bare Ru(0001), reaction Ru(EtCp)2 → C14H17Ru* + H* (by C-H scission; Ru(EtCp)2 = bis(ethylcyclopentadienyl)ruthenium) at a full inhibitor layer of trimethoxy(propyl)silane (bound by Si(nPr)(OMe)3 → SiC6H15O3* + ½ H2; 1.9 per nm²), less one molecule per cell,, 1.57 nm² cell by r2SCAN+rVV10 => Bader charge of the reacting Ru atom at the transition state 0.07 e, Bader charge of the reacting C atom at the transition state -0.32 e, Bader charge of the reacting H atom at the transition state -0.03 e